| Compound | Symmetry | Method | Magnitude of the Pu spin magnetic moment with spin-orbit coupling [μ_B] |
|---|---|---|---|
| Cs3AcPu2Te6 (cesium actinium plutonium telluride) | #12 | r²SCAN+rVV10 | 4.81 |